DFT results

compound & symmetry & case & theory & remark & result & observed \\
\hline
Cs$_{2}$K$_{4}$I$_{5}$Br & Amm2, #38 & - & AM05 & doubtful: it includes the strain energy of another functional's geometry & excess enthalpy over a mechanical mixture of I4/mmm CsK$_{2}$Br$_{3}$ and I4/mmm CsK$_{2}$I$_{3}$ 7.539 meV per atom & - \\
MnNiSn & P6$_{3}$/mmc, #194 & (11$\bar{2}$0) surface, 8.6 Å thick film & r2SCAN meta-GGA & - & average DOS within approximately ±0.2 eV of the Fermi level 0.505 states/eV per atom; spin polarization ratio near the Fermi energy -26.72 %; max. atomic spin moment m$_{s}$ 4.141 μB & - \\
NaC & Immm & (010) surface, 16.2 Å film & DFT (PBEsol) & - & surface energy 0.54 J/m^2 & - \\
Y$_{3}$AlSe$_{2}$ & Immm, #71 & - & BLYP & - & average DOS within approximately ±0.2 eV of the Fermi level 0.240 states/eV per atom & - \\
Ti$_{4}$MnRh$_{3}$ & P4/mmm, #123 & - & HSE06 hybrid DFT & doubtful: the cells may differ in a second way, such as a distortion that only some of them made, so their differences needn't come from the stated change & average DOS within approximately ±0.4 eV of the Fermi level 0.504 states/eV per atom & - \\
WCu$_{4}$Al$_{3}$ & P4/mmm, #123 & (110) surface, 5.8 Å thick film & DFT (PBEsol) & - & average DOS within approximately ±0.2 eV of the Fermi level 0.401 states/eV per atom & - \\
PbPo & Fm-3m & (001) surface, 9.9 Å film & rVV10 & - & ionization potential 4.60 eV & - \\
Zr$_{4}$Ti$_{3}$SnO$_{16}$ & Pmm2, #25 & - & rigid-ion Morse (force field) & - & bulk modulus 243 GPa & - \\
HRhS$_{2}$ & Pmn2$_{1}$, #31 & free-standing 2D crystal, number of layers: 3 & MACE-MPA-0+D3(BJ) (machine-learned potential) & - & cleavage energy 0.53 J/m^2 & - \\
Pt$_{2}$NiZn & P4/mmm, #123 & - & PBEsol+DMFT & - & largest lasting magnetic moment of any d shell in the paramagnetic regime 0.373 μB; highest instantaneous on-site magnetic moment of the d electrons 1.036 μB & - \\
B2 ScCo & - & (110) surface, 10.9 Å thick film & HSE06 hybrid DFT & - & theoretical band-gap energy 0.00 eV & bulk ScCo (CsCl type, Pm-3m): band gap 0 eV (a metal, no gap) \\
ordered Mg$_{0.5}$Zn$_{0.5}$GaAlO$_{4}$ & Imm2, #44 & neutral H at an interstitial site, calculated in a cell of 28 atoms & PBEsol+SOC & - & total magnetic moment per cell 1 μB; max. atomic spin moment m$_{s}$ 0.293 μB; largest single-atom μ$_{orb}$ (magnitude) 0.003 μB & - \\
LaNi$_{9}$In$_{2}$ & P4/mbm, #127 & (100) surface, 12.3 Å thick film & r2SCAN meta-GGA & - & average DOS within approximately ±0.2 eV of the Fermi level 0.919 states/eV per atom; spin polarization ratio near the Fermi energy -50.21 %; max. atomic spin moment m$_{s}$ 0.657 μB & - \\
TaCoTe2 & P21/c & sheet, 2 layers & r²SCAN+rVV10 & - & average DOS within approximately ±0.2 eV of the Fermi level 0.454 states/eV per atom & - \\
Y$_{3}$PTe$_{2}$ & - & (10$\bar{1}$0) thin film, approximately 11 Å thick, indexed in the unit cell of the ordered structure & HSE06 hybrid DFT & - & theoretical band-gap energy 0.00 eV & - \\
Cs2NaVF6 & R-3m & neutral Cs vacancy (site 1 of 2), 40-atom cell & LC-ωPBE & - & theoretical HOMO-LUMO gap 4.757 eV; total magnetic moment per cell 7 μB; max. atomic spin moment m$_{s}$ 1.633 μB & - \\